Calculated properties

compound  space group  system  functional  result
fcc Ir  Fm-3m  (311) surface, 6.9 Å film  DFT (r2SCAN)  nearest-neighbor distance averaged over all atoms 2.594 angstrom; slab thickness between the outermost nuclei 5.365 angstrom; minimum distance between any two atoms 2.590 angstrom
ordered Hg0.75Zn0.25Se0.5Te0.5 (11-20) surface  R3m, #160  11.0 Å film  DFT (r2SCAN)  nearest-neighbor distance averaged over all atoms 2.614 angstrom; slab thickness between the outermost nuclei 9.681 angstrom; minimum distance between any two atoms 2.425 angstrom
HfFeIrGa  F-43m  (110) surface, 4.3 Å film  DFT (r2SCAN)  nearest-neighbor distance averaged over all atoms 2.551 angstrom; slab thickness between the outermost nuclei 2.408 angstrom; minimum distance between any two atoms 2.544 angstrom
YbAl3  -  (311)-oriented slab, about 8 Å thick, with In for the outermost Al  DFT-PBEsol  nearest-neighbor distance averaged over all atoms 2.850 angstrom; distance between the outermost atomic planes 6.971 angstrom; substituent–host nearest-neighbor distance in the film 2.816 angstrom